Calculations on N on O's site in α-quartz SiO2 [P3221] (in the growth that favours it most) with r2SCAN with HSE06 band edges yield a formation energy for EF in the middle of the band gap of 2.42 eV.
With r2SCAN with HSE06 band edges, we obtain for interstitial H in Cd2GeSiP4 [I-4] (Δμ at the growth limit of lowest defect ΔHf) a formation energy for EF in the middle of the band gap of 1.58 eV.
Calculations on O on the N site in Sr2CN2Cl2 [C2/m] with HSE06 (remark: further charges may be stable) yield a (-1/+1) transition level above the valence band of 3.77 eV and a (-1/+1) transition level below the conduction band of 1.69 eV.
Calculations on La on the Ba site in Cu2BaO2 [I41/amd] with r2SCAN with HSE06 band edges (remark: further charges may be stable) yield a (0/+1) donor level below the conduction band of 0.02 eV.